Formula & Space group & Functional & Result \\
\hline
V₂NbB₆ & P6/mmm & r²SCAN & states at the Fermi level 0.41 per eV per atom \\
Mn2Co4GaAl & P4/mmm & r²SCAN & states at the Fermi level per eV per atom of its element (Mn 3d) 0.46; states at the Fermi level per eV per atom of its element (Co 3d) 0.67; states at the Fermi level per eV per atom of its element (Ga 4s) 0.012; states at the Fermi level per eV per atom of its element (Ga 4p) 0.14; states at the Fermi level per eV per atom of its element (Al 3p) 0.15 \\
TiMg₃BaN₄ & Cm & GW (G₀W₀@r2SCAN) & calculated band gap 3.55 eV \\
C13H14O4 & P-1 & r2SCAN+rVV10 shifted to the HSE06 gap & refractive index at 589 nm (at 24° from c) 1.56; refractive index at 589 nm (at 29° from b) 1.63; refractive index at 589 nm (at 31° from a) 1.69 \\
Sc₃TlCs₂F₁₂ & R3̄m & r²SCAN & electrons per atom (filled shells, Sc 3d) 1.0; band centre from the valence band top (filled shells, Sc 3d) -3.70 eV; electrons per atom (filled shells, F 2p) 5.6; band centre from the valence band top (filled shells, F 2p) -2.84 eV \\
TaVW & Imma & r²SCAN & states at Fermi level with spin-orbit coupling 0.46 per eV per atom; cohesive energy with spin-orbit coupling 6.72 eV/atom \\
CsP₇ & Pbcm & r2SCAN+rVV10 & bulk over shear modulus 1.62; longitudinal sound speed 3.49 km/s; transverse sound speed 2.03 km/s; mean sound speed 2.25 km/s; Debye temperature 226 K; minimum lattice thermal conductivity 0.48 W/(m K) \\
Ga₄Au₅Pd & C2/m & r²SCAN & energy of formation -0.24 eV per atom \\